r²SCAN predicts that Au8Ga (Immm) has a G of 10 GPa and a Young's modulus E of 31 GPa.

r²SCAN predicts that Zn2Mn3O8 (P4332) (remark: the magnetic order is undecided) has a magnetization M of 0.00 μB per atom.